First-principles data

With r²SCAN with HSE06's shift, we obtain for amorphous gallium-germanium-antimony-selenium (17 at.% Ga, 10 at.% Ge, 43 at.% Sb and 30 at.% Se) (remark: a learned potential made the glass) a refractive index at 1550 nm of 4.672.
With r²SCAN with HSE06's shift, we obtain for amorphous germanium-tellurium-selenium (18 at.% Ge, 49 at.% Te and 33 at.% Se) (remark: a learned potential made the glass) a refractive index at 1550 nm of 3.599.
With r²SCAN with HSE06's shift, we obtain for amorphous indium-germanium-arsenic-sulfur (6 at.% In, 23 at.% Ge, 20 at.% As and 51 at.% S) (remark: a learned potential made the glass) a refractive index at 1550 nm of 2.636.
Calculations on amorphous germanium-tellurium-sulfur (50 at.% Ge, 33 at.% Te and 17 at.% S) with r²SCAN with HSE06's shift (remark: a learned potential made the glass) yield a refractive index at 1550 nm of 4.385.
With r²SCAN with HSE06's shift, we obtain for amorphous antimony-tellurium (24 at.% Sb and 76 at.% Te) (remark: a learned potential made the glass) a refractive index at 1550 nm of 4.906.
Calculations on amorphous germanium-antimony-tellurium-selenium (27 at.% Ge, 28 at.% Sb, 6 at.% Te and 39 at.% Se) with r²SCAN with HSE06's shift (remark: a learned potential made the glass) yield a refractive index at 1550 nm of 4.224.
Calculations on amorphous germanium-tellurium-selenium (22 at.% Ge, 59 at.% Te and 19 at.% Se) with r²SCAN with HSE06's shift (remark: a learned potential made the glass) yield a refractive index at 1550 nm of 3.749.
With r²SCAN with HSE06's shift, we obtain for amorphous tin-germanium-antimony-selenium (13 at.% Sn, 5 at.% Ge, 6 at.% Sb and 76 at.% Se) (remark: a learned potential made the glass) a refractive index at 1550 nm of 2.853.